Simulation summary

crystal  space group  system  theory  remark  result
mohite (Cu$_2$SnS$_3$)  -  -  r2SCAN+D3(BJ)-ATM  -  theoretical HOMO-LUMO energy gap ΔE$_{HL}$ 0.022 eV
HfSn$_3$S$_2$Se$_6$  P2/m, #10  P substitutional on S ($\mathrm{P_{S}}$), substitution level 1/4  HSEsol  -  theoretical HOMO-LUMO energy gap ΔE$_{HL}$ 0.149 eV; cell spin magnetic moment 0.999 μ_B; largest on-site spin moment 0.301 μ_B
zinc blende Si$_{0.5}$Ge$_{0.5}$  -  Au substitutional on Si ($\mathrm{Au_{Si}}$), 6.25% Au doping  DD-PBE0  doubtful: a hybrid seldom loses a moment, so this one has probably kept a false state from its start  theoretical HOMO-LUMO energy gap ΔE$_{HL}$ 0.000 eV; cell spin magnetic moment 0.000 μ_B; largest on-site spin moment 0.000 μ_B
galena (PbS)  -  -  SG4  -  theoretical HOMO-LUMO energy gap ΔE$_{HL}$ 0.150 eV
NaFeSe2O8  C2/m  H substituting for O (site 3 of 3), 1 in 24  DSH  -  theoretical HOMO-LUMO energy gap ΔE$_{HL}$ 2.779 eV; cell spin magnetic moment 14 μ_B; largest on-site spin moment 4.421 μ_B
Ga$_{12}$Al$_6$As$_{11}$TeSb$_6$  P31m, #157  -  DFT (LDA)  -  theoretical HOMO-LUMO energy gap ΔE$_{HL}$ 0.000 eV
ordered PtS$_{0.5}$Se$_{0.5}$  P-4m2, #115  Cl substitutional on S ($\mathrm{Cl_{S}}$), substitution level 1/8  DFT-PBEsol  -  theoretical HOMO-LUMO energy gap ΔE$_{HL}$ 0.000 eV
zinc blende GaSb  F-43m, #216  Te substitutional on Ga ($\mathrm{Te_{Ga}}$), substitution level 1/16  AM05  -  theoretical HOMO-LUMO energy gap ΔE$_{HL}$ 0.000 eV